Simulation summary

Calculations on LiInSiF6 (space group #149) with DFT (r2SCAN) yield an E_form of -3.05 eV atom⁻¹.
Calculations on KZnBi (space group P63/mmc) with r²SCAN+rVV10 yield an E_form of -0.36 eV atom⁻¹.
Calculations on Sc2RhAl (space group P4/mmm) with DFT (r2SCAN) yield an E_form of -0.76 eV atom⁻¹.
With DFT (r2SCAN), we obtain for DyPt4In4 (space group #194) an E_form of -0.83 eV atom⁻¹.